First-principles data

We ran MACE-MPA-0 (machine-learned potential) on a cobalt-for-vanadium substitution in Nb4VC2N3 in P3m1 (1 in 4) and found that its substitution energy E_sub is 2.04 eV. When a copper-for-magnesium substitution in Sr4Mg3 in Cmmm (1 in 12) is calculated with r2SCAN, the substitution energy E_sub is 0.87 eV. When a germanium-for-silicon substitution in Ca2Pd3Si in R-3m (1 in 4) is calculated with r2SCAN+rVV10, the substitution energy E_sub is 0.07 eV. When a bromine-for-nitrogen substitution in rock-salt gallium nitride in Fm-3m (1 in 27) is calculated with r2SCAN, the substitution energy E_sub is 5.35 eV. We ran r2SCAN+SOC on a mercury-for-gold substitution in Au3In4 in I-43d (1 in 12) (remark: doubtful: it includes the strain energy of another functional's geometry) and found that its substitution energy E_sub is 0.47 eV. When Bi substituting for Al (site 1 of 2) in rhombohedral Al4C3 in R-3m (1 in 28) is calculated with PBEsol, the substitution energy E_sub is 6.53 eV. When a zirconium-for-tungsten substitution (15-fold site) in pentatungsten trisilicide in C2/c (1 in 20) is calculated with PET-MAD-S 1.6 (machine-learned potential), the substitution energy E_sub is -1.09 eV. We ran LDA on a silver-for-calcium substitution in calcium thiosilicate in Fddd (1 in 8) (remark: doubtful: it includes the strain energy of another functional's geometry) and found that its substitution energy E_sub is 5.22 eV. When a lead-for-indium substitution (next to 2 P and 2 Sb) in ordered InP0.75Sb0.25 in Pmm2 (1 in 16) is calculated with PBEsol, the substitution energy E_sub is 1.16 eV. When a niobium-for-hafnium substitution (site 1 of 2) in ordered Hf0.5Ti0.5S1.25Se0.75 in P3m1 (1 in 8) is calculated with r2SCAN+D3(BJ), the substitution energy E_sub is 1.95 eV. We ran r2SCAN on Ta substituting for Nb (site 1 of 2) in NbWS4 in Cm (1 in 6) (remark: doubtful: it includes the strain energy of another functional's geometry) and found that its substitution energy E_sub is 0.00 eV. We ran MACE-MPA-0 (machine-learned potential) on an indium-for-gallium substitution in La2Ni3Ga2 in P21/m (1 in 8) and found that its substitution energy E_sub is 0.62 eV. When a tellurium-for-antimony substitution in Cs2K2ZnSb2 in R-3m (1 in 8) is calculated with LDA (remark: doubtful: it includes the strain energy of another functional's geometry), the substitution energy E_sub is -0.20 eV. When an aluminum-for-nickel substitution in TaNi4Cu in F-43m (1 in 16) is calculated with r2SCAN+rVV10 (remark: doubtful: it includes the strain energy of another functional's geometry), the substitution energy E_sub is -0.53 eV. When Re substituting for V in CV2 in P-3m1 (1 in 18) is calculated with HSE06, the substitution energy E_sub is 0.67 eV. When a lanthanum-for-barium substitution (next to 3 Ba, 12 Mg and 1 Sr) in ordered Ba0.75Sr0.25Mg2 in P3m1 (1 in 9) is calculated with PET-MAD-S 1.6 (machine-learned potential), the substitution energy E_sub is 0.03 eV. When Sc substituting for Hf in Be2Hf in P6/mmm (1 in 12) is calculated with MS-PBEl (remark: doubtful: it includes the strain energy of another functional's geometry), the substitution energy E_sub is 0.35 eV. We ran r2SCAN+SOC on an aluminum-for-indium substitution (site 2 of 5) in In5GaP4Sb2 in Cm (1 in 15) and found that its substitution energy E_sub is -0.49 eV. We ran HSE06 on a platinum-for-rhodium substitution in Rh2PdSb in I4/mmm (1 in 16) and found that its substitution energy E_sub is -0.01 eV. When a germanium-for-aluminum substitution in Hf3Rh2CuGaAl2 in Cm (1 in 6) is calculated with HSE06 (remark: doubtful: it includes the strain energy of another functional's geometry), the substitution energy E_sub is 0.16 eV. We ran WC on Al substituting for Sn (site 1 of 2) in SnGe4 in Cm (1 in 6) (remark: doubtful: it includes the strain energy of another functional's geometry) and found that its substitution energy E_sub is 0.07 eV. When a chromium-for-magnesium substitution in layered hexagonal MgMoN2 (1 in 8) is calculated with MACE-MPA-0+D3(BJ) (machine-learned potential), the substitution energy E_sub is 1.79 eV. We ran optB88-vdW on an antimony-for-germanium substitution (site 3 of 3) in Sn3Ge3Se2Te4 in P1 (1 in 6) (remark: doubtful: it includes the strain energy of another functional's geometry) and found that its substitution energy E_sub is 0.69 eV. We ran r2SCAN+rVV10 on a zinc-for-boron substitution (next to 4 N) in B5N3P2 in Imm2 (1 in 35) and found that its substitution energy E_sub is 0.92 eV.